Calculated properties

Formula & Space group & System & Functional & Remark & Result & expt. \\
\hline
Rb3SmP2S8 & P21, No. 4 & - & r²SCAN+rVV10 & - & ΔE$_{f}$ -1.27 eV/atom & - \\
CuGeSiP$_{3}$ & Cm & - & HSE06 hybrid DFT & - & total magnetic moment per atom 0.00 μ_B/atom & - \\
Ti$_{4}$As$_{3}$ (110) & I-43d & - & r2SCAN meta-GGA & - & electron work function 3.25 eV & - \\
Ca$_{2}$Ga$_{3}$Si (010) & Pmm2 & - & r2SCAN meta-GGA & - & electron work function 3.06 eV & - \\
scrutinyite (PbO$_{2}$) & - & - & HSE06 hybrid DFT & - & theoretical E$_{g}$ (direct) 0.28 eV; theoretical band gap with SOC 0.29 eV & PbO2 (β, P42/mnm): optical gap = 1.7 eV \\
FeAu (101) & P4/mmm & - & r2SCAN meta-GGA & - & electron work function 4.86 eV & - \\
CoTcAs$_{2}$O$_{6}$ (100) & C2/c & - & r²SCAN+U & with the H2O split & ΔE$_{ads}$(H$_{2}$O) at a metal/metalloid cation site -1.58 eV & - \\
Ba$_{3}$Ti$_{3}$O$_{8}$ & Cmcm & - & r²SCAN+rVV10 & - & largest atomic magnetic moment 0.44 μB; magnetization 0.11 T; absolute value of the spin polarization at E$_{F}$ 75 % & - \\
RbDyZnTe$_{3}$ & Cmcm & - & r2SCAN meta-GGA & - & cell volume per atom 34.9 Å³/atom & - \\
Mg$_{26}$HgSe$_{27}$ & Fm-3m & - & r²SCANh & - & total magnetic moment per atom 0.00 μ_B/atom & - \\
Tl$_{2}$Se$_{5}$ & C2/m & - & r²SCAN+rVV10 & - & total magnetic moment per atom 0.00 μ_B/atom & - \\
GaAl$_{3}$N$_{4}$ & Pm & Cr incorporated on the Ga sublattice & r²SCAN, against HSE06's band edges & - & donor level below the CBM 2.16 eV; acceptor level above the VBM 3.92 eV; trap depth of the deepest defect level, relative to the nearest band edge 2.16 eV; defect luminescence band maximum 2.04 eV; defect capture barrier E$_{b}$ (classical) 1.43 eV & - \\
Y$_{2}$Al$_{3}$Si (111) & Pmm2 & - & RPBE & - & DFT (RPBE) adsorption energy for Cl* -1.793 eV & - \\
IrSbTe & P213 & - & r2SCAN meta-GGA & - & cell volume per atom 22.3 Å³/atom & - \\
Zn16AuSi15O48 & P1 & - & r2SCAN meta-GGA & - & ΔE$_{f}$ -2.31 eV/atom & - \\
TlLu7Ta8O32 & C2 & - & r²SCANh & - & cell volume per atom 12.2 Å³/atom & - \\